Calculated properties

With r²SCAN, we obtain for AgSbF6 (silver hexafluoroantimonate(V)) (space group Fm-3m, #225) (remark: doubtful) a theoretical bandgap energy of 1.9 eV.
With GGA-PBEsol, we obtain for the (100) face of beryllium copper bromide (BeCu2Br4) (space group I-42m, #121) (5.6 Å thin film) a theoretical minimum direct band gap of 2.542 eV.
With GGA-PBEsol, we obtain for Ti substituting for Al in Pt3Al (space group I4/mcm) (1 in 8) a substitution energy E_sub of -0.9 eV.
Calculations on V_Sn^0 (site 1 of 3) in hafnium tin sulfide (HfSn3S8) (space group Pm, #6) (24-atom supercell, referenced to the pure elements) with HSE06+D3(BJ) (remark: doubtful: it includes the strain energy of another functional's geometry) yield a formation enthalpy of 4.8 eV.
With SOGGA, we obtain for lanthanum rhodium nickel boride (LaRh2NiB) (space group P2/m, #10) a density of states N(E) averaged over approximately EF ± 0.4 eV of 0.236 states/eV per atom.
With HSE, we obtain for a neutral Ga vacancy (site 1 of 3) in Ga3AlP3Sb (space group Pmm2) (32-atom cell) a theoretical ε(lowest unoccupied) − ε(highest occupied) of 0.000 eV.
With TM, we obtain for α-cristobalite germania (100) (space group P4_12_12, #92) (7.5 Å thin film) an ionization potential (IP) of 7.6 eV.
Calculations on the (110) face of palladium silver gallium fluoride (PdAg2GaF6) (space group P-1, #2) (12.9 Å thin film) with r²SCAN (remark: doubtful: the cells may differ in a second way, such as a distortion that only some of them made, so their differences needn't come from the stated change) yield a density of states N(E) averaged over approximately EF ± 0.2 eV of 0.342 states/eV per atom.
Calculations on W_Bi in barium bismuth oxide (BaBi2O6) (space group Fddd, #70) (1/8 substitution) with r²SCAN yield a substitution energy E_sub of -5.5 eV.
Calculations on Ba3SrTaNbO9 (space group P3m1) with r2SCAN+rVV10 yield a formation energy of -3.3 eV per atom.
Calculations on V substituting for Ni in CuAl2-type Ta2Ni (space group I4/mcm) (1 in 8) with GGA-PBEsol yield a substitution energy E_sub of 1.5 eV.
Calculations on V_Al^0 in ordered Ga0.75Al0.25Se (space group P6_3mc, #186) (48-atom supercell, referenced to the pure elements) with DFT-LDA (remark: doubtful: it includes the strain energy of another functional's geometry) yield a formation enthalpy of 3.3 eV.
Calculations on a neutral Ga vacancy in Ca3GaN (space group Pm-3m) (35-atom cell) with r²SCAN yield a density of states N(E) averaged over approximately EF ± 0.4 eV of 0.615 states/eV per atom.
Calculations on Bi_Te (site 2 of 3) in Hf2NbS3Te3 (space group P3m1, #156) (1/12 substitution) with rVV10 yield a density of states N(E) averaged over approximately EF ± 0.4 eV of 0.477 states/eV per atom.
With GGA-PBEsol, we obtain for PdSeI2 (010) (space group P-1, #2) (19.0 Å thin film) a specific surface energy of 0.4 J m⁻².
Calculations on Va_F^0 in MgMnVP2O8F2 (space group P-1, #2) (30-atom supercell, referenced to the pure elements) with r²SCAN yield a formation enthalpy of 4.8 eV.
With GGA-PBEsol, we obtain for the (010) surface of DyNbO4 (space group C2/c) (5.5 Å film) a WF of 5.9 eV.
Calculations on the (100) face of Au-Cu compound AuCu8 (space group I4/mmm, #139) (11.6 Å thin film) with HSE yield a density of states N(E) averaged over approximately EF ± 0.2 eV of 0.239 states/eV per atom.
With HSE06+D3(BJ), we obtain for In3GaSe3S (space group Pm) a theoretical bandgap energy of 1.4 eV.
With r²SCAN, we obtain for ordered Hf0.4Zr0.6C (100) (space group C2/m, #12) (19.0 Å thin film) a specific surface energy of 3.9 J m⁻².
Calculations on CuAg3N4C4O4 (space group P-1) with TM (remark: doubtful: it includes the strain energy of another functional's geometry) yield a formation energy of 0.4 eV per atom.
With PET-OMat-S (machine-learned potential), we obtain for the Au-Ag-Zn compound Au2AgZn (space group P4/mmm, #123) (remark: without LO-TO splitting) a highest optical phonon frequency at Γ of 160 cm⁻¹.
With r2SCAN+rVV10, we obtain for Pt_Ir in Ir-Ni compound IrNi3 (space group P4/mmm, #123) (1/8 substitution) a density of states N(E) averaged over approximately EF ± 0.4 eV of 1.195 states/eV per atom, a near-EF spin polarization of -43.88 %, a total spin moment ms of the cell of 22.27 μ_B and a maximum spin magnetic moment on a single atom of 0.852 μ_B.
With HSE, we obtain for the (10-10) face of scandium iron selenide (Sc6FeSe2) (space group P-62m, #189) (19.0 Å thin film) (remark: doubtful: the cells may differ in a second way, such as a distortion that only some of them made, so their differences needn't come from the stated change) a density of states N(E) averaged over approximately EF ± 0.2 eV of 0.573 states/eV per atom.